Calculated properties

OH-terminated monoclinic HfO2(-111) (2.3 terminal and 2.3 bridging OH nm⁻²), tetrakis(dimethylamido)hafnium adsorbed on a full inhibitor layer of (dimethylamino)trimethylsilane (bound by SiMe3(NMe2) + H* → SiC3H9* + C2H7N; 3.1 per nm²), 1.31 nm² slab cell, gas phase at 10 Pa by transition-state theory on r²SCAN+rVV10 (remark: not checked against measurements; with estimated vibrations) → log10 θ_mol,eq (fractional, non-reactive) at 250 °C -9.7
bare W(110) surface, bis(ethylcyclopentadienyl)ruthenium adsorbed on a full inhibitor layer of aniline (bound by aniline → C6H6N* + ½ H2; 2.7 per nm²), 1.48 nm² slab cell, gas phase at 10 Pa by transition-state theory on r²SCAN+rVV10 (remark: not checked against measurements; with estimated vibrations) → log10 θ_mol,eq (fractional, non-reactive) at 250 °C -5.3